DFT results

A15 Nb3Sn in Pm-3n, (211) surface by r²SCAN -> WF 4.0 eV
TiFeBiSrO6 in #146 by r²SCAN+U -> calculated density 6.65 g/cm³, energy above the convex hull of competing phases 21 meV/atom
ordered Mg0.75Zn0.25Se in #31, temperature: 300 by Boltzmann equation in r²SCAN+rVV10 -> lattice thermal conductivity (κ_xx + κ_yy + κ_zz)/3 at 300 K (r2SCAN, BTE) 11.62 W/m·K, lowest directional κ_L at 300 K (r2SCAN, phonon BTE) 11.28 W/m·K, highest-to-lowest directional ratio of lattice thermal conductivity κ_l at 300 K obtained by solving the BTE with r2SCAN force constants 1.07, average phonon broadening relative to mode frequency at 300 K from the BTE with the r2SCAN functional 0.81 %, proportion of κ_L due to wave-like phonon tunnelling at 300 K (Boltzmann equation, r2SCAN) 1.14 %
CaZn2F6 in P-31m by r²SCAN, harmonic -> ω_max (r2SCAN) 491 cm-1, lowest cell-doubling phonon frequency (r2SCAN, negative if imaginary) 49 cm-1, upper edge divided by lower edge of the lowest-frequency gap in the r2SCAN phonon spectrum (set to 1 without a gap) 1, RMS displacement of F along one axis at 0 K (r2SCAN) 0.0648 Å, r2SCAN mean phonon frequency ⟨ω⟩ of the F sublattice 276.7 cm-1, fluorine mean force constant ⟨F⟩ calculated with r2SCAN 101 N/m
HfAgRbSe3(010) surface in #63 by r²SCAN+rVV10 -> VBM depth below vacuum 1.9 eV
ordered Mg0.5Zn0.5S in #115 by B3LYP -> calculated bandgap 4.0 eV
RhMnSi in #62 by r²SCAN -> V/N 14 Å3/atom
Mg2PbO4 in #74 by r²SCAN -> formation energy from the elements -2.1 eV per atom